Formula  Symmetry  System  Theory  Remark  Result
ZrIn2Al  I4/mmm, no. 139  Al-site Si, 1 in 9  r²SCAN+SOC  -  density of states within about 0.4 eV of the Fermi level 0.280 states/eV per atom
Hf2As(10-10) slab  P-62m, no. 189  18.7 Å film  HSE06  doubtful: it includes the strain energy of another functional's geometry  surface energy 1.40 J/m²
BeZnTe2(110) slab  I-42d, no. 122  6.2 Å film  PBEsol  -  ionization potential 5.36 eV
YCo2P2  P-3m1, no. 164  neutral Co vacancy defect, 30-atom cell  AM05  -  density of states within about 0.4 eV of the Fermi level 0.682 states/eV per atom
Sn2AsTe(11-20) slab  R3m, no. 160  4.1 Å film  r2SCAN  -  density of states within about 0.2 eV of the Fermi level 0.284 states/eV per atom
Nb4V2C3(10-10) slab  P31m, no. 157  18.2 Å film  MACE-MPA-0 (machine-learned potential)  -  surface energy 2.77 J/m²
Ni2AuInSb(11-20) slab  P3m1, no. 156  8.5 Å film  r2SCAN  -  work function 4.60 eV
Cu2LaSbO2SSe  Imm2  -  HSE06  -  density 6.596 g/cm³; mean distance to the nearest neighbour 2.324 Å; lattice constant a 5.481 Å; lattice constant b 5.526 Å; lattice constant c 17.65 Å; mean distance from Sb to its 4 nearest neighbours 2.145 Å